DFT results

La2RhPt3Sn4 [P-4m2], at 4 GPa; r²SCAN; volumetric change -3.153 %
Sr4SbPBr2 [P21/m]; r²SCAN; calculated Eg (direct) 1.257 eV
RbKBa2P2 [P-4m2]; RPA@r2SCAN; E_form -0.8 eV/atom
UAsTe [I4/mmm]; GGA-PBEsol; electronic density of states near the Fermi level (within about 0.2 eV) 2.399 states/eV per atom; spin polarization near the Fermi level 82.65 %; highest spin magnetic moment among all atomic sites 1.794 Bohr magnetons; vs experiment: ordered moment = 1.29 μB (for U, neutron diffraction)
Nb2MoNi [Fm-3m], on the lattice of Nb2MoRu; HSE (remark: doubtful); Poisson's ratio (Voigt–Reuss–Hill average) 0.344; polycrystalline longitudinal elastic wave velocity vl 5.600 km/s; aggregate shear-wave velocity VS 2.734 km/s; θD from the mean sound velocity 363.2 K
Zr3PdSi3 [C2/m], +1.5% biaxial strain in the (001) plane; r²SCAN; lattice parameter along the a axis 10.32 Å; cell length b 3.963 Å; lattice constant c 12.87 Å; ρ 6.256 g/cm3; average nearest-neighbor distance 2.558 Å; minimum first-shell distance around Pd 2.408 Å
Fe2Pt3Ni2 [C2/m]; r²SCAN; cell volume per atom 13 Å^3/atom
MgZrIrCo [P4/nmm]; PBEsol+DMFT; maximum long-time d-shell magnetic moment in the paramagnetic phase 0.447 Bohr magnetons; max. d-shell μ_inst 1.455 Bohr magnetons; quasiparticle mass renormalisation 1.828